DFT results

isolated Nb adatom at the A-type step (square microfacet) of Ir(111)
functional: RPBE
relative energy of the lower-edge step site (terrace = 0): -1.288 eV

Pd/Pd(111), single adatom at a B-type step
functional: GGA-PBEsol
remark: the program warned about an electronic state
relative energy of the lower-edge step site (terrace = 0): -0.811 eV

a single Cr adatom at a B step (with a triangular microfacet) of Au(111)
functional: r2SCAN+rVV10
relative energy of the lower-edge step site (terrace = 0): -0.731 eV

single Nb adatom at a close-packed step of Ag(100)
functional: GGA-PBEsol
remark: the adatom is metastable, as it's lower once it enters or rearranges the surface
relative energy of the lower-edge step site (terrace = 0): -0.602 eV

single Ta atom adsorbed at the B step edge (triangular microfacet) of Pt(111)
functional: RPBE
remark: the adatom is metastable, as it's lower once it enters or rearranges the surface
relative energy of the lower-edge step site (terrace = 0): -1.151 eV